* reaction Ru(dmbd)(CO)2* → Ru(CO)2* + dmbd* on Ru(10-15), dmbd: 2,3-dimethylbutadiene: harmonic transition-state theory on optB88-vdW//rev-vdW-DF2 (remark: the same calculation in rev-vdW-DF2 missed its lab check on barriers; a bond is so stretched that an adsorbate may be little more than its pieces) log10 k_f(200 °C) in s⁻¹ 7.5, log10 k_f(300 °C) in s⁻¹ 8.3, log10 k_f(400 °C) in s⁻¹ 8.9
* Al/F co-substituted rutile TiO2 (1 Ti-site Al and 1 O-site F per 8 f.u.), coherent epitaxial (101) film on SnO2, most stable of the arrangements tested, P1 structure, in the ideal rutile frame: r2SCAN+rVV10 (remark: not checked against measurements; for one orientation of the dopants) a-axis length 4.737 angstrom, lattice parameter b 4.747 angstrom, unit-cell dimension c 2.918 angstrom, volume per formula unit 32.73 Å^3, largest cell-angle deviation Δθ_max from 90° 3.7 deg
* gas-phase reaction HMe-amd → CH3NHC(CH3)N + CH3, HMe-amd: N,N'-dimethylacetamidine: RPBE//PBE0-D3(BJ) ΔH_r(T = 298 K) 283.6 kJ mol⁻¹
* Ge in place of one Al atom 4.4 Å below the Al/Ir-terminated IrAl(110) surface: rev-vdW-DF2 (remark: this method missed its lab check on pure metals) formation energy of substitutional Ge on the Al site (referenced to the elemental solids) 2.10 eV
* α-quartz SiO2 (space group P3_221), Ce atom occupying a Si lattice site: DD-RSH-CAM (remark: not checked against measurements) luminescence band width at 300 K for capture of a hole by the defect with charge -1 0.91 eV
* gas-phase reaction GeCl3I → GeCl3 + I: a collision-limit estimate on r2SCAN-D4//PBE0-D3(BJ) (remark: not checked against measurements) maximum possible log10 k∞ at 200 °C, k∞ in s⁻¹ -8.7, maximum possible log10 k∞ at 300 °C, k∞ in s⁻¹ -4.2, maximum possible log10 k∞ at 400 °C, k∞ in s⁻¹ -1.1
* Zr substituting for Ni at the Σ9 (221)[1-10] symmetric tilt grain boundary in CsCl-type NiAl, GB area per Zr atom 0.25 nm², pulled perpendicular to the GB at 0 K with Poisson contraction suppressed, GBs spaced 14 Å apart in a 56-site bicrystal of minimum transverse size 4.0 Å: RPBE (remark: not checked against measurements; a lower structure of the boundary may exist; the boundary with Zr gave way in part first, so it may depend much on the loading steps) change in peak tensile stress relative to the pristine grain boundary -10.1 %
* Al(C2H5)2* + TaI5* → Al(C2H5)2I* + TaI4* on Al3Ta(110) (Al termination): harmonic transition-state theory on optB88-vdW//rev-vdW-DF2 (remark: the same calculation in rev-vdW-DF2 missed its lab check on barriers; further bonds break past the saddle) log10 of the reverse reaction rate per site in s⁻¹ at unit coverages and 300 °C -0.3